Calculated properties

According to DFT-PBEsol, Ta2Pb (I4/mmm, no. 139) has an incompressibility of 159 GPa. At the DFT-PBEsol level, V3WC4 (P4/mmm, no. 123) shows an incompressibility of 342 GPa. At the MACE-MPA-0+D3(BJ) (machine-learned potential) level, PbZn7O8 (P3m1) shows an incompressibility of 111 GPa. At the PET-OMat-S (machine-learned potential) level, CaPtP6 (C2/m) shows an incompressibility of 43 GPa. At the DFT-PBEsol level, Mg3Lu4Al (P4/mmm, no. 123) (cell parameters taken from Mg3Sc4Al) shows an incompressibility of 72 GPa. According to DFT (r2SCAN), TaMo15 (Pm-3m, no. 221) has an incompressibility of 270 GPa. According to SevenNet-l3i5 (machine-learned potential), HfPd7 (Fm-3m, no. 225) (P = 3 GPa) has an incompressibility of 203 GPa. According to PET-OMAD-S (machine-learned potential), Ag6AsPS8 (Pm) has an incompressibility of 52 GPa. At the DFT-PBEsol level, Sc4Sb3Se (Cmmm, no. 65) shows an incompressibility of 75 GPa. According to SevenNet-l3i5 (machine-learned potential), Sr6ZnAl (Cmmm) has an incompressibility of 18 GPa. According to DFT-PBEsol, InAl3N4 (R3m, no. 160) has an incompressibility of 180 GPa. At the DFT (r2SCAN) level, V5Pt (C2/m, no. 12) shows an incompressibility of 222 GPa. At the hybrid DFT (HSE06) level, Cs2YScSe4 (P-3m1, no. 164) shows an incompressibility of 39 GPa. According to HSE12, CuTa2Sb3 (P-4m2) has an incompressibility of 142 GPa. At the PET-OMat-S (machine-learned potential) level, Ta3Ru4Zn (R-3m) shows an incompressibility of 233 GPa. At the DFT (r2SCAN) level, Fr2SnH6 (P-3m1) shows an incompressibility of 16 GPa. At the MACE-MPA-0 (machine-learned potential) level, LaCoGeN (P4/nmm, no. 129) shows an incompressibility of 116 GPa. At the MACE-MPA-0 (machine-learned potential) level, InGa5P2Bi4 (P3m1, no. 156) shows an incompressibility of 45 GPa. At the DFT-PBEsol level, Zr2CdN (Cmcm, no. 63) (cell parameters taken from Zr2ZnN) shows an incompressibility of 207 GPa. According to DFT-PBEsol, Nb2WMo (Fm-3m) has an incompressibility of 244 GPa. At the DFT (r2SCAN) level, TiCu3Al (Cmcm, no. 63) shows an incompressibility of 151 GPa. At the PET-OMat-S (machine-learned potential) level, ZnAlSbSe (R3m, no. 160) shows an incompressibility of 49 GPa. At the PET-MAD-S 1.6+D3(BJ) (machine-learned potential) level, Rb2Na2Ag2SbP (Pm) shows an incompressibility of 26 GPa. At the MACE-MPA-0 (machine-learned potential) level, RuNi12Ga3 (P4/mmm) shows an incompressibility of 184 GPa. According to PET-OMat-S (machine-learned potential), BaEuIrZn6 (P3m1, no. 156) (remark: doubtful: it relaxed to a cell whose proportions differ from the given one's by over 8%) has an incompressibility of 43 GPa. According to PET-OMAD-S (machine-learned potential), Ru3Pd3Al5Ge (Cmm2, no. 35) has an incompressibility of 180 GPa. At the DFT (r2SCAN) level, ZrTi4N5 (I4/mmm) shows an incompressibility of 280 GPa. At the DFT-PBEsol level, MgZn5Se2Te4 (P3m1, no. 156) (cell parameters taken from MgCd5Se2Te4) shows an incompressibility of 21 GPa. According to PET-MAD-S 1.6 (machine-learned potential), cubic strontium molybdenum trioxide (Pm-3m, no. 221) has an incompressibility of 173 GPa. According to DFT-PBEsol, BeFe2Si (P4/mmm, no. 123) has an incompressibility of 233 GPa. At the DFT-PBEsol level, Ga3AlBSb5 (R3m) shows an incompressibility of 58 GPa. At the DFT-PBEsol level, Y4STe5 (C2/m, no. 12) shows an incompressibility of 35 GPa.